{"compound": "ordered Ta₀.₅Nb₀.₅O₂", "space_group": "Cmmm, #65", "method": "r²SCAN", "remark": "doubtful: it includes the strain energy of another functional's geometry", "formation energy [eV per atom]": -2.78}
{"compound": "K₂NaNb₃Se₉", "space_group": "P3m1, #156", "method": "rSCAN", "remark": "doubtful: it includes the strain energy of another functional's geometry", "formation energy [eV per atom]": -0.88}
{"compound": "ordered Sn₀.₅Ge₀.₂₅Si₀.₂₅", "space_group": "R3m, #160", "method": "PET-OMAD-S (machine-learned potential)", "formation energy [eV per atom]": 0.07}
{"compound": "wurtzite tin carbide", "space_group": "P6₃mc, #186", "system": "started as wurtzite", "method": "r2SCAN+rVV10", "formation energy [eV per atom]": 0.67}
{"compound": "Ta5NbN3", "space_group": "Cm", "method": "PBE", "formation energy [eV per atom]": -0.93}
{"compound": "Ge2Sc2Te5", "space_group": "R3m", "method": "r2SCAN+rVV10", "remark": "doubtful: it includes the strain energy of another functional's geometry", "formation energy [eV per atom]": -0.78}
{"compound": "BiCl₄I₄Sb", "space_group": "Pmmm, #47", "method": "PBEsol", "remark": "doubtful: it includes the strain energy of another functional's geometry", "formation energy [eV per atom]": -0.56}
{"compound": "KAg2PS4", "space_group": "I-42m", "method": "PBE", "formation energy [eV per atom]": -0.48}
{"compound": "F₅GeY₃", "space_group": "P6̄2m, #189", "method": "PBEsol", "formation energy [eV per atom]": -3.06}
{"compound": "LaPtSn", "space_group": "F4̄3m, #216", "method": "PBEsol", "formation energy [eV per atom]": -0.92}
{"compound": "In₃Ni", "space_group": "P6₃/mmc, #194", "method": "PET-OMat-S (machine-learned potential)", "remark": "doubtful: it relaxed to a cell whose proportions differ from the given one's by over 8%", "formation energy [eV per atom]": 0.10}
{"compound": "HI₂MgNa", "space_group": "P2/m, #10", "method": "PBEsol", "formation energy [eV per atom]": -0.89}